| crystal | system | theory | remark | result |
|---|---|---|---|---|
| a-InGaZnO4 model prepared by cooling at 3 K/ps | Zn atom (bonded to 4 O; 2.72 Å from the defect) at interstitial H (charge -1; as H on metal; nearest metals Zn at 1.6 Å, Zn at 1.9 Å, In at 2.5 Å, Zn at 2.7 Å and In at 2.8 Å) | LAK on r2SCAN geometries | such values missed their lab check; a learned potential made the glass; usually not the lowest form at this charge; includes a lasting rearrangement of the glass | QCC C_Q for Zn-67 11.9 MHz |
| amorphous oxide with a metal composition of In:Ga:Zn = 4:1:1 | Zn atom (bonded to 4 O; 3.03 Å from the defect) at an O vacancy holding one H (charge -1; as H on metal; the missing O was bonded to 3 In and 1 Ga; nearest metals In at 2.2 Å, In at 2.2 Å, Ga at 2.6 Å, In at 2.9 Å and In at 3.0 Å) | r2SCAN meta-GGA | such values missed their lab check; a learned potential made the glass; metals trap two of the electrons, and in HSE06 such forms are almost never as stable as charge +1; includes a lasting rearrangement of the glass | QCC C_Q for Zn-67 20.3 MHz; η (EFG) 0.30 |
| amorphous oxide with a metal composition of In:Ga:Zn = 4:2:3 | Zn atom (bonded to 5 O at 2.02 to 2.20 Å), defect-free quenched configuration #1 | HSE06 on r2SCAN geometries | such values missed their lab check; a learned potential made the glass | QCC C_Q for Zn-67 14.8 MHz |
| amorphous Ga-Zn mixed oxide with a molar Ga-to-Zn ratio of 1:1 | Zn atom (bonded to 4 O at 1.87 to 2.07 Å), defect-free quenched configuration #2 | r2SCAN with semicore states | such values missed their lab check; a learned potential made the glass | QCC C_Q for Zn-67 -24.0 MHz |